DFT results

Formula & Method & Remark & Minimum Rh-Rh bond length between adsorbate and surface [angstrom] & Shortest C-Rh distance (adsorbate C, surface Rh) [angstrom] & Length of the Rh–C bond in the adsorbed state [angstrom] & Maximum C–C bond distance in the adsorbate [angstrom] \\
\hline
Rh(cyclo[C(CH$_{2}$)CHCHCHCH])/Rh(100) & rev-vdW-DF2 & an adsorbate's ring lies on the surface, and has nearly left its metal & 2.50 & 2.13 & 2.05 & 1.49 \\